Computed values

SG4 run on ZrCoSi (#11), (010) surface, 3.8 Å thick film (remark: doubtful: it includes the strain energy of another functional's geometry) finished: surface energy = 2.57 J/m²
RS-DDH run on triclinic hilgardite (Ca2H2B5O10Cl) (#1), neutral vacancy on the oxygen sublattice (V(O)) (site 2 of 10), supercell size: 40 atoms finished: calculated widest gap near the Fermi level = 6.681 eV, calculated gap between filled and empty levels = 6.681 eV